First-principles data

GaIn2NAs2 (I-4m2), (100) surface, 8.0 Å film / PBE+D3(BJ) (remark: doubtful: it includes the strain energy of another functional's geometry) / surface energy 0.75 J/m2
ordered Ga0.6Al0.4P0.4As0.6 (Imm2, no. 44), (100) surface plane, thickness t = 6.0 Å / LDA (remark: doubtful: it includes the strain energy of another functional's geometry) / surface energy 0.99 J/m2
L11 NiCu, (10-10) surface plane, thickness t = 3.6 Å / SevenNet-l3i5 (machine-learned potential) / surface energy 1.77 J/m2
InBi (F-43m, no. 216), (110) surface plane, thickness t = 9.5 Å / MACE-MPA-0 (machine-learned potential) / surface energy 0.26 J/m2
RuCuAl4 (R-3m), (11-20) surface, 6.1 Å film / LDA / surface energy 1.61 J/m2
TaNbN2 (Imm2), (100) surface, 5.9 Å film / PBEsol / surface energy 3.30 J/m2
rutile-type SiO2, (101) surface plane, thickness t = 4.5 Å / SevenNet-0 (machine-learned potential) / surface energy 0.61 J/m2; vs experiment: SiO2 (amorphous): mean surface energy = 0.26 J/m² (296 K, total surface energy (enthalpy), heat of solution)
TiGeO4 (P-42_1m, no. 113), (001) surface plane, thickness t = 11.8 Å / rigid-ion Morse (force field) / surface energy 2.38 J/m2